First-principles data

Si(100)-(2×1), with one H on each dimer atom, band of the antisymmetric deformation of CH3 bonded to C (2 modes per cell) at the reacting site after the step Si-H* + Si(nPr)Cl3 → Si-Si(nPr)Cl2* + HCl, 1.2 nm² cell by rev-vdW-DF2 (remark: the product may have lower forms) → intensity-weighted ⟨ν̃_harm⟩ 1442 cm⁻¹
α-quartz SiO2 [P3221], B on Si's site next to C on O's site, charge 0, C1 symmetry, local vibrational mode: the highest of 3, mainly a stretch of O-B by r²SCAN (remark: its lab check passed, but had no case like this) → harmonic frequency 1371 cm⁻¹, mode wavenumber in the harmonic approximation (defect B as B-10 rather than B-11) 1407 cm⁻¹, harmonic frequency with ¹³C substituted for ¹²C at the defect C atom 1370 cm⁻¹, harmonic vibrational frequency with ¹⁸O substituted for ¹⁶O at an O site 1.35 Å from the defect B atom 1348 cm⁻¹